When Lu2Pt2Al (space group Immm, #71) (lattice fixed to that of Lu2Ni2Al) is calculated with SevenNet-l3i5 (machine-learned potential), the lowest optical phonon at the zone centre (negative if imaginary) is 57.67 cm⁻¹.